The point defect Ta(Ti) in rutile (TiO₂) (charge 0, spin 1/2, about C2v symmetry, nucleus: Ti with 6 O at 1.86 to 2.03 Å, 2.86 Å from the atom with the most spin, the lower in isotropic coupling's size of 2 such) was studied in DD-PBE0 on HSE06 geometries (remark: hardly checked against measurements for such a metal; the defect's images may have set the spin's place; much of the isotropic part may be the PAW potential's error; the orbital term is left out, and may be large), where its A_iso(⁴⁷Ti) equals 3.09 MHz.